DFT results

Within HSE06, the (001) surface of Pt4Sn [Imma] (14.7 Å film) is found to have an electron work function of 4.91 eV.

A (110)-cut slab of Ag1 Ga1 La1 Sc1 (approx. thickness 13 Å, In instead of the outermost Ga) was studied in HSE06, where its electron work function equals 3.23 eV.

Neutral Bi on the Te site (site 3 of 5) in a sheet of Bi1 Sb3 Se1 Te5 (20-atom supercell) was studied in r2SCAN (remark: doubtful), where its electron work function equals 4.97 eV.

A (0001) film of MgFe6Ge4 (about 13 Å thick (on the ordered crystal's own axes), with Si for the outermost Ge) was studied in r2SCAN (remark: doubtful), where its electron work function equals 4.98 eV.

Within r2SCAN, the (010) surface of orthorhombic Al3 Cu1 Ru2 [Cmmm] (thickness t = 12.5 Å) is found to have an electron work function of 4.81 eV.

Within BEEF-vdW, the (010) surface of monoclinic Ca3 Pd2 Sn3 [C2/m] (thickness t = 6.9 Å) is found to have an electron work function of 3.97 eV.

Within r2SCAN+D3(BJ)-ATM, a neutral S vacancy (site 3 of 5) in a sheet of Hf2TiS5Se (27-atom cell) is found to have an electron work function of 5.17 eV.

Within PBEsol, the (010) surface of orthorhombic Au3 Sb2 [Ibam] (thickness t = 22.7 Å) is found to have an electron work function of 4.64 eV.